compound & space group & system & method & remark & result \\
\hline
CuInSSe & Cc & - & PBEsol & - & formation energy -0.47 eV/atom \\
NbV$_{3}$C$_{2}$N$_{2}$ & Pmm2 & at the lattice parameters of NbW$_{3}$C$_{2}$N$_{2}$ & r²SCAN & - & calculated band gap 0.00 eV \\
Si3Ge2Sn & Imm2 & -0.5% biaxial strain in the (001) plane & PET-OMat-S (machine-learned potential) & - & volume 23.7 Å³/atom \\
ordered Sc$_{0.5}$In$_{0.5}$N & R$\bar{3}$m & - & PBEsol & - & static dielectric constant 42.9 \\
YGaN$_{2}$ & P4/mmm & - & PET-MAD-S 1.6 (machine-learned potential) & without LO-TO splitting & highest zone-center phonon 559 cm-1 \\
B2 ZrRu & - & - & PBEsol & - & bulk modulus 200 GPa \\
ordered W$_{0.5}$Mo$_{0.5}$Se$_{1.5}$Te$_{0.5}$ & P3m1 & - & MACE-MPA-0 (machine-learned potential) & doubtful: it includes the strain energy of another functional's geometry & formation energy -0.49 eV/atom \\
ZrTe5 & Cmcm & - & PBE+D3(BJ) & - & volume 32.2 Å³/atom \\
tetragonal KNbO$_{3}$ & - & ε_[100] = +2%, uniaxial & GW (G0W0 from PBE) & - & calculated band gap 2.58 eV \\
SnHgSeTe & Pmm2 & +3% uniaxial strain along [010] & LDA (VWN) & - & density of states within about 0.2 eV of the Fermi level 0.224 states/eV per atom; mean Fermi velocity 6.342 10⁵ m/s \\
WReO$_{6}$ & P4/mmm & under biaxial strain of +3% in the (110) plane & PBE & - & density of states within about 0.2 eV of the Fermi level 0.187 states/eV per atom; mean in-plane stress, positive in tension 11.47 GPa \\
Fe$_{5}$Pt$_{2}$Ni$_{4}$Ag & Pmm2 & under +1.5% shear between [010] and [001] & TPSS & - & density of states within about 0.4 eV of the Fermi level 0.770 states/eV per atom; spin polarisation near the Fermi level -49.42 %; largest spin moment on one atom 2.846 μB \\